Computed values

Compound & Symmetry & Case & Functional & Surface energy [J/m²] \\
\hline
2H-BaMnO3 & P63/mmc & (11-20) surface, ending in O over BaMnO & r2SCAN+U & 0.97 \\
NbP2S8(001) slab & P-4n2, #118 & terminated by S over 2 S, P and S & DFT (r2SCAN) & 0.17 \\
half-Heusler yttrium palladium bismuthide(100) slab & - & terminated by half a layer of Pd over YBi & DFT (r2SCAN) & 1.03 \\
M-yttrium tantalate(010) slab & C2/c, #15 & terminated by 2 O over Y & DFT (r2SCAN) & 0.81 \\
Ga4Sb2SeSn(110) slab & I-42m, #121 & terminated by half a layer of Ga2Sb2 over Ga2SnSe & r2SCAN+rVV10 & 0.93 \\
Sc2In intermetallic & P63/mmc, #194 & (0001)-oriented surface, terminated by half a layer of Sc over ScIn & DFT (r2SCAN) & 1.38 \\
barium indium nitride Ba6In5N & R-3c, #167 & (0001)-oriented surface, terminated by half a layer of N over In & DFT (r2SCAN) & 0.60 \\
BaMg5Bi4 & P-3m1 & (10-12) surface, ending in Mg over Mg and Bi & r2SCAN+rVV10 & 0.46 \\